| Crystal | Symmetry | Method | Density of states within about 0.4 eV of the Fermi level [states/eV per atom] | Highest zone-centre vibration of the computed cell [cm⁻¹] |
|---|---|---|---|---|
| Mg8Ag6AlGa | I4/mmm | PBEsol | 0.300 | 281.2 |